DFT results

| crystal | system | functional | remark | d(In-H), q = 0 [Å] | harmonic In–H stretching wavenumber in charge state 0 [1/cm] | anharmonic In–H stretch-mode frequency at charge state 0 [1/cm] | In-D stretch frequency in the harmonic approximation, charge state 0 [1/cm] | anharmonic In-D stretch wavenumber at charge state 0 [1/cm] |
|---|---|---|---|---|---|---|---|---|
| •In≡P2O dangling bond with an added H, near the Al2O3/InP(001) interface with In termination | 0.3 Å into the InP from interface 2, the lower cation-terminated (001) face of InP against Al2O3 | DFT-r2SCAN | one site in one model; this method missed its lab check | 1.748 | 1695 | 1643 | 1204 | 1178 |